Simulation summary

[r2SCAN+rVV10] (0001) face of beta-Si3N4 carrying 6.0 OH and 6.0 NH groups per square nanometer, etch step (*N)2(*NH)Si(OH) + HF(g) + NH3(g) → (*N)2SiF(OH)···*NH2 + NH3(g) (HF adding across the Si-N back bond (to *NH), with NH3 as the proton's relay), 1.50 nm² surface cell (remark: this method missed its lab check on barriers; a higher saddle may lie on the way; a lower path may exist; the saddle covers only a later part of the step; the saddle covers only part of the step; the surface is metastable, as it has a lower form): reverse activation energy from an intermediate = 0.87 eV
[r2SCAN] F replacing Cu at the Σ5 [001](310) symmetrical tilt boundary of fcc Cu, GB area per F atom 0.20 nm², pulled perpendicular to the GB at 0 K with Poisson contraction suppressed, GBs spaced 12 Å apart in a 40-site bicrystal of minimum transverse size 3.6 Å: average lateral stress at the peak of the normal stress, tension taken as positive = 8.2 GPa, boundary-plane shear stress at maximum normal stress = 0.8 GPa
[HSE06] HfO4Zr (#7), F-Ti pair (F(O)–Ti(Hf)), polar orthorhombic phase, Hf and Zr in alternate (001) planes, charge +2, spin 1/2, on the O site with 1 Hf and 2 Zr at a mean 2.11 Å, about C1 symmetry, nucleus: Zr with 7 O at 2.02 to 2.36 Å, 2.36 Å from the atom with the most spin (remark: hardly checked against measurements for such a metal; the isotropic part is numerically unsure by about 3 MHz; the isotropic part lacks core polarization): smallest-magnitude principal value of the ⁹¹Zr hyperfine tensor = 2.00 MHz, intermediate-magnitude principal value of the ⁹¹Zr hyperfine tensor = 3.79 MHz, A(⁹¹Zr) principal value (largest in magnitude) = 3.94 MHz
[RPBE] single Pb atom adsorbed on clean TiN(100) (remark: the same calculation in r2SCAN+rVV10 missed its lab check on metal adatoms; the program warned about an electronic state): adsorption energy relative to the free atom (negative = bound) = -1.729 eV
[HSE06] α-quartz GeO2 (P3121), Al on Ge's site next to Al on Ge's site, charge -1, spin 1/2, about C1 symmetry, nucleus: Ge with 4 O at 1.70 to 1.75 Å, 3.66 Å from the atom with the most spin (remark: the isotropic part lacks core polarization): isotropic hyperfine coupling A_iso of the ⁷³Ge nucleus = 0.97 MHz, ⁷³Ge anisotropic hf coupling A_aniso (A∥ = A_iso + 2A_aniso) = -0.07 MHz
[PW6B95-D3(BJ)//ωB97X-D3(BJ)] product complex (PC) for the abstraction MoCl4(g) + SiCl3(g) → MoCl3(g) + SiCl4(g), on the quartet potential energy surface (remark: not checked against measurements): relative enthalpy at 298 K (vs. separated reactants) = -126.6 kJ mol⁻¹
[rev-vdW-DF2] H adatom on Al/Rh-terminated RhAl(110) at an initial Cl coverage of 5.9 nm⁻², surface cell area 1.01 nm²: nearest-neighbour H_ads–Rh_surf distance = 1.83 Å, nearest-neighbour H_ads–Al_surf distance = 1.86 Å
[r2SCAN+rVV10 on rev-vdW-DF2 geometries] bare Rh(111), ordered monolayer of the alkyne C12H5F17 (R-C≡CH → RCC* + ½ H2, R = 1H,1H,2H,2H-perfluorodecyl) (remark: not checked against measurements; a small difference, which magnifies errors): reaction energy per additional molecule as coverage goes from 2.30 to 2.68 nm⁻² (negative if favourable) = -3.3 eV, reaction energy per additional molecule as coverage goes from 2.68 to 3.22 nm⁻² (negative if favourable) = -3.0 eV
[harmonic transition-state theory on r2SCAN+rVV10//rev-vdW-DF2] the reaction SiH3CH3* → CH3* + SiH3* on Ni-terminated δ-Ni2Si(100) (axes b < a < c) precovered with 7.6 CH3 per nm², 1.05 nm² cell (remark: the same calculation in rev-vdW-DF2 missed its lab check on clean surfaces' barriers; the layer rearranges into a higher form than its reference, and a lower one may exist; the search may have missed a lower arrangement of the layer; only an estimate, as no saddle converged): decadic logarithm of the forward rate coefficient in s⁻¹ at 200 °C = -13.5, decadic logarithm of the forward rate coefficient in s⁻¹ at 300 °C = -9.5, decadic logarithm of the forward rate coefficient in s⁻¹ at 400 °C = -6.6, log10 of the reverse rate coefficient in s⁻¹ per surface site at 300 °C, for unit coverages of the reacting species = 3.3, decadic logarithm of the reactive sticking coefficient at 300 °C in the absence of blocking by the layer = -22.3
[r2SCAN] amorphous In-Ga-Zn oxide (In:Ga:Zn = 3:2:1), O atom (bonded to 1 In, 1 Ga and 1 Zn; 2.65 Å from the defect) at interstitial H (charge -1; as H on metal; nearest metals In at 1.8 Å, Ga at 2.5 Å, Zn at 2.7 Å, In at 3.0 Å and Ga at 3.1 Å) (remark: such values missed their lab check; a learned potential made the glass; usually not the lowest form at this charge): ¹⁷O quadrupole coupling constant (C_Q) = 5.32 MHz, electric-field-gradient (EFG) asymmetry η = 0.09
[ωB97M-V/SMD//B3LYP-D4] second transition state in the aqueous cleavage of the Si-O bond of Si(OH)3-OGe(OH)3 (a cluster model of SiGe's oxide) by F⁻ with NH4⁺, 3 further explicit waters, etchant at 1 mol/L, its parts already together, associative path; at this point: Si-O breaks: Wiberg bond index of the Si–O bond to the leaving group = 0.21, charge of the central Si in Knizia's intrinsic atomic orbital scheme = 1.94 e, IAO charge on the leaving O = -0.97 e
[ωB97M-V/C-PCM//B3LYP-D4] wet chemical oxidation of the Al-As bond in AlAs (cluster model AlCl2(H2O)-AsH2) by aqueous H2O2, explicit solvation by 3 extra waters, 1 molar etchant, oxidation in more than one elementary step (remark: this method missed its lab check; B3LYP-D4 and ωB97M-V disagree, so the saddle may be misplaced; probably too high, as this functional overestimates saddles with a long O-O bond; the metal has fewer neighbors than in many solids, so may react far more easily than its film; the metal may hold too few waters; ωB97M-V's barriers on metals are below measured ones): largest free energy barrier at 25 °C measured from the reactants or any preceding minimum = 89.8 kJ mol⁻¹, log10 of the per-bond transition state theory rate in s⁻¹ at 25 °C in 1 M etchant = -2.9
[r2SCAN+rVV10] glassy ZnSnO3, reaction Sn-O + HF → Sn-F + H-O of one molecule with one Sn-O bond, product, representative 2.04 Å bond, attacked Sn with 6 O neighbours, leaving O with 2 Sn + 1 Zn neighbours at 127° and 128° to the bond (remark: a learned potential made the glass; other bonds change too; the molecule falls apart with no barrier; the attacked bond doesn't fully break): distance of the departing oxygen atom from the attacked tin atom = 2.18 Å, separation between the Sn under attack and the incoming molecule's F = 2.06 Å, F–H distance (F from the molecule, H the transferred atom) = 3.31 Å, distance d(O–H) between the leaving and transferred atoms = 0.99 Å
[HSE06] AsIn, Mo incorporated on the In sublattice, q = +1, 2 unpaired spins: molybdenum–arsenic distance for the 4 closest arsenic neighbors = 2.49 Å, Mo–As bond-stretching stiffness for each of the 4 As atoms closest to Mo = 7.1 eV/Å²
[rev-vdW-DF2] SiFN(CH3)2 adsorbate on the Si termination of HfSi(210) (axis convention b < c < a): net Bader charge of the adsorbate = -0.40 e, Δφ on adsorption at 1.07 nm² per adsorbate = -0.22 eV, highest adsorbate normal-mode frequency (harmonic approximation) = 3015 cm^-1
[RPBE on rescaled rev-vdW-DF2 geometries] P adatom on the Si-terminated tetragonal WSi2(112) surface, phosphorus coverage of 1.2 nm⁻², most stable position (remark: the same calculation in rev-vdW-DF2 missed its lab check on pure metals): adsorption energy of P relative to gas-phase PH3 − 3/2 H2 (negative = exothermic) = -0.73 eV
[LDA] perovskite modification of KNbO3, (110) film, +2% biaxial epitaxial strain, Cm phase, apc ≤ bpc (remark: not checked against measurements; functionals give different space groups; one mode may be slightly unstable): avg. Nb polar shift ∥ a = 0.071 Å, average b-axis polar displacement of niobium atoms = 0.075 Å, site-averaged Nb polar displacement δc = 0.142 Å
[r2SCAN+rVV10] clean Si(100)-p(2×2) with buckled dimers, band of the Hf-N stretch of N bonded to two C and Hf (mixed with the rock of CH3 bonded to C; 2 modes per cell) at the reacting site after the step Hf(NEtMe)4 → Hf(NEtMe)3* + NEtMe*, cell area 1.2 nm² (remark: the product may have lower forms): harmonic wave number of the lowest-energy mode in the band = 576 cm^-1, harmonic frequency ω of the band's highest-frequency mode = 584 cm^-1
[r2SCAN] NNb2 (#162), interstitial vanadium diffusion: QTAIM charge of V in the ground-state configuration = -0.25 e, V magnetic moment in the lowest-energy configuration = 0 Bohr magnetons, relaxation volume in the lowest-energy state = 16.8 Å^3, minimum V-N distance in the ground state = 2.18 Å, minimum V-Nb distance in the ground state = 2.39 Å
[LAK on r2SCAN geometries] amorphous In-Ga-Zn-O (In:Ga:Zn = 1:4:1), Zn atom (bonded to 4 O; 2.85 Å from the defect) at interstitial H (charge -1; as a hydroxyl; nearest metals Ga at 2.5 Å, Ga at 2.7 Å, In at 2.7 Å, In at 2.7 Å and Zn at 2.8 Å) (remark: such values missed their lab check; a learned potential made the glass; metals trap two of the electrons, and in HSE06 such forms are almost never as stable as charge +1; includes a lasting rearrangement of the glass): electric quadrupole interaction constant C_Q(⁶⁷Zn) = 27.5 MHz
[HSE06] rutile O2Ti (#136), Pt incorporated on the Ti sublattice, spin state with total moment 2 μB for defect charge +2 and 1 μB for defect charge +1 (remark: the spin is unsure; depends on the cell's size; such barriers missed their lab check, and real ones can be far lower): Eb (Marcus), electron capture, q = +2 = 1.26 eV
[HSE06 on r2SCAN geometries] amorphous In-Ga-Zn-O (In:Ga:Zn = 10:1:1), In atom (neighbours O at 2.03, 2.22, 2.29 and 2.30 Å; nearest metal In at 3.06 Å; 3.48 Å from the defect) with the most spin in its sphere at an O vacancy holding one H (charge 0; as H on metal; the missing O was bonded to 2 In and 1 Ga; nearest metals Ga at 2.1 Å, In at 2.4 Å, In at 2.8 Å, In at 3.2 Å and In at 3.5 Å) (remark: not checked against measurements; a learned potential made the glass; it may ionize in a larger cell; this method's Ga and In couplings were 30 to 70% too small in two measured radicals; the isotropic part lacks core polarization; this form is never the stable one in HSE06): isotropic ¹¹⁵In HFCC = 6374 MHz, ¹¹⁵In HFCC (smallest-magnitude principal component) = 6283 MHz, ¹¹⁵In HFCC (intermediate-magnitude principal component) = 6289 MHz, strongest principal hyperfine coupling to the indium-115 nucleus = 6550 MHz
[PBEsol ΔSCF on HSE06 geometries] Si3N4 on polar Al0.25Ga0.75N surfaces, Si atom (bonded to 3 N at 1.79 to 1.86 Å and 1 Ga at 2.47 Å; 1.6 Å from the defect's centre; 0.8 Å into the amorphous Si3N4 from the interface at the N face (000-1) of Al0.25Ga0.75N) at an N vacancy (charge -1; 0.8 Å into the Al0.25Ga0.75N from the interface at the N face (000-1) of Al0.25Ga0.75N) in a stack (remark: atoms' shifts narrowly missed their lab check; one small model of the interface; the frozen core made Si's shifts 12% too large in test molecules): Si 2p chemical shift from the average binding energy in the bulk-like region of the amorphous Si3N4 in the absence of the defect = -0.91 eV, initial-state component of the Si 2p binding-energy shift, referenced to the average peak position inside the pristine a-Si3N4 = -0.31 eV, final-state contribution to the Si 2p core-level shift relative to the mean line inside defect-free amorphous Si3N4 = -0.60 eV
[HISS] Cl-decorated Ge dangling-bond defect (two Ge-Ge back bonds, one Ge-O back bond) close to the Ge(001)-Al2O3 interface, in the germanium layer, 0.2 Å away from interface 2 with Al2O3, bottom (001) face (remark: one site in one model; the site was built around H, so may be tight; a lower structure may be missing; not checked against measurements): reaction energy ΔE for passivation with a reservoir of Cl2 molecules (Fermi level in the middle of the germanium band gap, negative when exothermic) = -0.74 eV, energy change on passivation by HCl, giving off 1/2 H2, with the Fermi level at the centre of the germanium band gap (negative if energy is released) = 0.28 eV